r2SCAN gives monoclinic ZrWO4 (Pc, no. 7) an average distance between Zr and its 7 nearest neighbours of 2.154 Å and an average distance between W and its 7 nearest neighbours of 2.076 Å.
r2SCAN predicts that triclinic ordered Hf0.75Zr0.25O2 (P1, no. 1) has an average distance between Zr and its 7 nearest neighbours of 2.160 Å.
r2SCAN gives monoclinic zirconium dioxide (P21/c, no. 14) an average distance between Zr and its 7 nearest neighbours of 2.162 Å.